Calculated properties

Compound & Space group & Case & Theory & Remark & Specific surface energy [J/m^2] \\
\hline
Sc4ZrN4 & I4/m & (100) surface, 10.7 Å film & r²SCAN & - & 2.01 \\
trigonal Hf2VC3(10-10) surface & P-3m1, trigonal & 10.9 Å thin film & PET-OMat-S (machine-learned potential) & - & 2.45 \\
Zr3TiAs4 & P3m1 & (11-20) surface, 7.5 Å film & HSE06 & doubtful: it includes the strain energy of another functional's geometry & 1.48 \\
orthorhombic ScZnIn2(001) surface & Cmcm, orthorhombic & 12.4 Å thin film & PBEsol & - & 0.96 \\
monoclinic Ba3CuIn(010) surface & C2/m, monoclinic & 8.6 Å thin film & HSE06 & doubtful: it includes the strain energy of another functional's geometry & 0.30 \\
YMnNiGe2 & I-4m2 & (100) surface, 8.0 Å film & HSE06 & doubtful: it includes the strain energy of another functional's geometry & 1.58 \\
tetragonal MoIr3Al2(110) surface & P4/mmm, tetragonal & 12.2 Å thin film & PET-OMAD-S (machine-learned potential) & - & 2.64 \\
rhombohedral Sc3Zr2N4(10-11) surface & R-3m, rhombohedral & 5.5 Å thin film & r²SCAN & - & 2.56 \\
tetragonal TaNbSn(110) surface & I4mm, tetragonal & 12.4 Å thin film & PET-MAD-S 1.6 (machine-learned potential) & - & 1.79 \\
tetragonal Lu2BiO2(101) surface & I4/mmm, tetragonal & 10.9 Å thin film & HSEsol & doubtful: it includes the strain energy of another functional's geometry & 1.05 \\
hexagonal SrTe(10-10) surface & P63/mmc, hexagonal & 15.9 Å thin film & LDA & doubtful: it includes the strain energy of another functional's geometry & 0.52 \\
rhombohedral Pb2CdSn2S5(11-20) surface & R-3m, rhombohedral & 6.1 Å thin film & r²SCAN & - & 0.42 \\
rhombohedral KO3I(11-20) surface & - & 6.2 Å thin film & MACE-MPA-0 (machine-learned potential) & - & 0.18 \\
trigonal Pt7Pd2(0001) surface & P-31m, trigonal & 20.3 Å thin film & r2SCAN+rVV10 & - & 1.97 \\
monoclinic LaZnAl(110) surface & C2/m, monoclinic & 7.9 Å thin film & LDA & doubtful: it includes the strain energy of another functional's geometry & 1.44 \\
tetragonal In5PAs4(100) surface & I4/mmm, tetragonal & 7.9 Å thin film & HSE06 & doubtful: it includes the strain energy of another functional's geometry & 0.50 \\
orthorhombic Cu3BiSe4(010) surface & Pmn21, orthorhombic & 13.7 Å thin film & LDA & doubtful: it includes the strain energy of another functional's geometry & 0.41 \\
CsAlSe2 & Ama2 & (110) surface, 13.8 Å film & HSE06 & - & 0.41 \\
cubic EuTl3(111) surface & Pm-3m, cubic & 8.2 Å thin film & PBEsol & - & 0.62 \\
Ag2Cu7 & P-31m & (11-20) surface, 4.6 Å film & BEEF-vdW & doubtful: it includes the strain energy of another functional's geometry & 1.15 \\
tetragonal SrAg2Te2(100) surface & I4/mmm, tetragonal & 8.4 Å thin film & rSCAN & doubtful: it includes the strain energy of another functional's geometry & 0.55 \\
tetragonal CsCdAs(100) surface & P4/nmm, tetragonal & 6.9 Å thin film & HISS & doubtful: it includes the strain energy of another functional's geometry & 0.38 \\
orthorhombic Hf2IrPd(010) surface & Cmcm, orthorhombic & 9.6 Å thin film & HSE06 & doubtful: it includes the strain energy of another functional's geometry & 1.99 \\
tetragonal MgAg2SiS4(100) surface & I-42m, tetragonal & 5.5 Å thin film & r2SCAN+D3(BJ) & - & 0.53 \\